Simulation summary

LaNiAuSn2 (space group P4/nmm, #129) | DFT (r2SCAN) | Drude plasma frequency: 4.67 eV | r.m.s. Fermi speed: 7.05 ×10⁵ m/s | figure of merit ρ_0λ: 16.5 ×10⁻¹⁶ Ω m² | lowest free-carrier plasma energy: 3.85 eV | maximum plasma frequency: 5.04 eV | figure of merit ρλ along the optimal transport axis: 14.1 ×10⁻¹⁶ Ω m²
W2Rh9Ga (space group P4/mmm, #123) | DFT (r2SCAN) | ε_2 at 0.5 eV excluding the intraband (Drude) term: 43 | ε_2 at 0.75 eV excluding the intraband (Drude) term: 45 | ε_2 at 1 eV excluding the intraband (Drude) term: 57 | ε_2 at 1.25 eV excluding the intraband (Drude) term: 57 | ε_2 at 1.5 eV excluding the intraband (Drude) term: 54 | ε_2 at 2 eV excluding the intraband (Drude) term: 46